Simulation summary

formula  space group  functional  remark  ΔH_mix relative to Cs₃H₂F (I4/mmm) and Na₃H₂F (I4/mmm) [meV/atom]
CsNa₅H₄F₂  #65  SevenNet-l3i5 (machine-learned potential)  doubtful: the cell and its end members may not have kept one structure  126.4